First-principles data

1. Bi2Hg [P2_1/c], in the unit cell of RhBi2: PBEsol ⟨dNN⟩ 2.794 Å, average of the 6 shortest interatomic distances from the Hg site 2.855 Å
2. CrCoCl6, nanosheet, uniaxial strain of +1% parallel to the shortest primitive vector: PBEsol ⟨dNN⟩ 2.242 Å, thickness d from the bottommost to the topmost atom 2.574 Å, smallest first-neighbour distance of chlorine 2.230 Å, longest Cl–X distance (X = first-shell neighbor) 2.319 Å, resulting in-plane strain in the transverse direction -0.254 %